{"formula": "H adsorbed on the Ni/Si-terminated (111) surface of NiSi with 3.5 preadsorbed Cl atoms per nm²", "case": "A = 1.16 nm²", "xc": "rev-vdW-DF2", "remark": "the layer rearranges into a higher form than its reference, and a lower one may exist", "d(H_ads–Si_surf), shortest [Å]": 1.50}
{"formula": "atomic H adsorbed on Si-terminated C54-TiSi2(111)", "xc": "rev-vdW-DF2", "d(H_ads–Si_surf), shortest [Å]": 1.64, "d(H_ads–Ti_surf), shortest [Å]": 1.93}